Computed values

Zr on Hf's site next to a vacancy of O in HfO2 [Pca21] (charge +1, spin 1/2, on the O site with 3 Hf at a mean 2.10 Å, about C1 symmetry, nucleus: O with 2 Hf at 2.05 to 2.15 Å and 1 Zr at 2.12 Å, 2.12 Å from the atom with the most spin) was studied in r²SCAN on HSE06 geometries (remark: the electron may be partly the host's own; in a test radical the isotropic part was over 25% off the all-electron value), where its isotropic ¹⁷O hyperfine coupling a equals -10.9 MHz and its axial ¹⁷O hyperfine coupling b (A∥ = a + 2b) equals -3.74 MHz.
Within HSE06 hybrid DFT, a pair made of a hydrogen interstitial defect and a tantalum dopant on a hafnium site (Hᵢ–Ta_Hf) in ZrHfO₄ [Pc, no. 7] (N↑ − N↓ equivalent to 0 μB at q = +2 and 1 μB at q = +1) (remark: one charge is never the lowest (negative U); the pair isn't bound at some charges; such values missed their lab check) is found to have a relaxation energy (charge +2, from the geometry of charge +1) of 0.94 eV, a Huang Rhys factor (charge +2, from the geometry of charge +1) of 18, an effective phonon energy (charge +2, along the +2/+1 configuration coordinate) of 47 meV, a relaxation energy (charge +1, from the geometry of charge +2) of 0.86 eV, a Huang Rhys factor (charge +1, from the geometry of charge +2) of 16 and an effective phonon energy (charge +1, along the +2/+1 configuration coordinate) of 44 meV.
Within DLPNO-CCSD(T)/CBS//B3LYP-D4 plus ωB97M-V/SMD solvation with no outer waters, the solution-phase exchange [Sb(OH)₆]⁻ + C₂H₅NO₂ ⇄ [Sb(C₂H₄NO₂)(OH)₅]⁻ + H₂O (solvent: water) (ligand, in any protonation state: glycinate) (remark: not checked against measurements, and ωB97M-V/SMD's mean absolute error on binding constants is 9.3 log units) is found to have a log10 of the equilibrium constant at 25 °C of -1.5.
Within HSE06 on r²SCAN+rVV10 geometries, rock-salt MgO:(Li,F) with 2 Li_Mg and 2 F_O in 16 formula units (lowest arrangement found, stress-free, space group Fmmm) (remark: not checked against measurements) is found to have a calculated band gap of 6.58 eV.